Simulation summary

Formula  Symmetry  Method  Remark  Mixing energy relative to V2MnRu3 and V2MnIr3 in the P4/mmm structure [meV per atom]
RuIr2MnV2  I4mm  AM05  doubtful: it includes the strain energy of another functional's geometry  -4.468